double perovskite SnMgLa$_{2}$O$_{6}$ by r2SCAN meta-GGA => depth of the self-trapped electron's level 1.98 eV, electron self-trapping energy 0.45 eV, self-trapping energy of an electron on a metal or metalloid 0.45 eV
TaLi$_{5}$O$_{5}$ (space group C2/m, No. 12) by r2SCAN meta-GGA => depth of the self-trapped electron's level 1.05 eV, electron self-trapping energy 0.42 eV, depth of the level of an electron self-trapped on Ta 1.05 eV
ordered Zr$_{0.75}$Ti$_{0.25}$SnO$_{3}$ (space group Pm, No. 6) by r2SCAN meta-GGA => depth of the self-trapped electron's level 1.49 eV, electron self-trapping energy 0.68 eV, self-trapping energy of an electron on a metal or metalloid 0.68 eV
YTaP$_{2}$O$_{12}$S (space group Cc, No. 9) by r2SCAN meta-GGA => depth of the self-trapped electron's level 2.09 eV, electron self-trapping energy 0.99 eV
Ca2V2O7 (space group P-1) by r2SCAN meta-GGA => depth of the self-trapped electron's level 1.80 eV, electron self-trapping energy 0.86 eV, self-trapping energy of an electron on a metal or metalloid 0.86 eV
Ca3Ti2O7 (space group Cmc21) by r2SCAN meta-GGA => depth of the self-trapped electron's level 0.73 eV, electron self-trapping energy 0.05 eV, depth of the level of an electron self-trapped on Ti 0.73 eV
M-TaYO$_{4}$ (space group C2/c, No. 15) by r2SCAN meta-GGA => depth of the self-trapped electron's level 1.62 eV, electron self-trapping energy 0.63 eV
Zr$_{3}$GeO$_{8}$ (space group I$\bar{4}$2m, No. 121) by r2SCAN meta-GGA => depth of the self-trapped electron's level 1.30 eV, electron self-trapping energy 0.50 eV
Li2Ti3O7 (space group P21/m) by r2SCAN meta-GGA => depth of the self-trapped electron's level 1.20 eV, electron self-trapping energy 0.43 eV, depth of the level of an electron self-trapped on Ti 1.20 eV
LiNdGeO4 (space group Pbcn) by r2SCAN meta-GGA => depth of the self-trapped electron's level 2.81 eV, electron self-trapping energy 0.67 eV
Bi28Mo2O47 (space group P1) by r2SCAN meta-GGA => depth of the self-trapped electron's level 1.46 eV, electron self-trapping energy 0.68 eV
TiLu$_{2}$O$_{5}$ (space group Cmcm, No. 63) by r2SCAN meta-GGA => depth of the self-trapped electron's level 1.69 eV, electron self-trapping energy 0.75 eV, self-trapping energy of an electron on a metal or metalloid 0.75 eV
ordered Ge$_{0.5}$Si$_{0.5}$O$_{2}$ (space group I$\bar{4}$, No. 82) by r2SCAN meta-GGA => depth of the self-trapped electron's level 2.92 eV, electron self-trapping energy 0.47 eV, self-trapping energy of an electron on a metal or metalloid 0.47 eV
Ti$_{6}$O$_{13}$H$_{2}$ (space group C2/m, No. 12) by r2SCAN meta-GGA => depth of the self-trapped electron's level 0.88 eV, electron self-trapping energy 0.36 eV, depth of the level of an electron self-trapped on Ti 0.88 eV
tetragonal MoSrO$_{4}$ by r2SCAN meta-GGA => depth of the self-trapped electron's level 1.76 eV, electron self-trapping energy 0.76 eV, self-trapping energy of an electron on a metal or metalloid 0.76 eV
tetragonal VPrO$_{4}$ (space group I4$_{1}$/amd, No. 141) by r2SCAN meta-GGA => depth of the self-trapped electron's level 1.20 eV, electron self-trapping energy 0.33 eV